Computed values

crystal  symmetry  case  functional  remark  result
W6MoN7  No. 187  -  PET-MAD-S 1.6 (machine-learned potential)  -  bulk elastic modulus 338 GPa
ordered Mg0.5Zn0.5GeO3  No. 8  -  SevenNet-0 (machine-learned potential)  -  formation energy per atom -1.7 eV per atom
LiNiOS  No. 160  -  PBEsol  -  calculated energy band gap 0.0 eV
ordered MgSi0.5Ge0.5O3  No. 8  neutral F_i, 30-atom supercell  HSE06@PBE  -  calculated width of the largest electronic gap close to EF 3.810 eV; calculated HOMO-LUMO energy gap ΔEHL 0.637 eV; total spin magnetic moment of the cell 1 μ_B; maximum site-projected spin moment 0.191 μ_B
ordered Zr0.2Ti0.8N (001) surface  No. 87  6.4-Å-thick slab  r2SCAN  doubtful  average DOS within approximately ±0.2 eV of the Fermi level 0.450 states/eV per atom
Mg3Cd2Be3S8  No. 35  -  r2SCAN  -  crystallographic density Dx 3.037 g/cm3; ⟨dNN⟩ 2.289 angstrom; cell parameter a 7.585 angstrom; lattice constant b 7.616 angstrom; cell length c 11.00 angstrom; mean bond length at the Be site for 4-fold coordination 2.181 angstrom
Lu2Co5RuB4  No. 65  -  PBEsol  -  mean bond length at the Ru site for 4-fold coordination 2.152 angstrom
ZnO (10-10) surface  -  11.2-Å-thick slab  PBE+rVV10L  doubtful: it includes the strain energy of another functional's geometry  surface energy γ 1.1 J m⁻²